Calculations on CuCd2GaTe4 (I-42m) with perturbation theory (r²SCAN) yield an optical dielectric constant (AMSET input) of 9.6.
With perturbation theory (r²SCAN), we obtain for LaY3S6 (P21/m) an optical dielectric constant (AMSET input) of 6.2.
Calculations on RaTa8O14 (Pbam) (temperature: 600, bands: hse06, carriers: holes, doping: 19) with perturbation theory (r²SCAN) yield an optical dielectric constant (AMSET input) of 8.7.
With perturbation theory (r²SCAN), we obtain for half-Heusler ScNiBi (F-43m) an optical dielectric constant (AMSET input) of 19.1.
With perturbation theory (r²SCAN), we obtain for CdInPSe (R3m) an optical dielectric constant (AMSET input) of 8.3.
With perturbation theory (r²SCAN), we obtain for ZnGaAsS (R3m) an optical dielectric constant (AMSET input) of 8.0.
Calculations on CdAlSbTe (R3m) (temperature: 600, bands: hse06, carriers: electrons, doping: 19) with perturbation theory (r²SCAN) yield an optical dielectric constant (AMSET input) of 9.0.
With perturbation theory (r²SCAN), we obtain for aluminum sulfide (Al2S3) (R-3c) an optical dielectric constant (AMSET input) of 6.4.